{"compound": "rutile SnO2", "space_group": "P42/mnm", "system": "Ga on Sn's site, in its lowest form at each charge", "method": "HSE06", "remark": "the supercell may bias an open shell's anisotropy; not checked against measurements", "strain derivative of the formation energy in charge state 0 under tensile biaxial strain in the (001) plane [meV/%]": 26, "strain coefficient of the formation energy for uniaxial stress along [100], tension positive, charge state q = 0 [meV/%]": 6}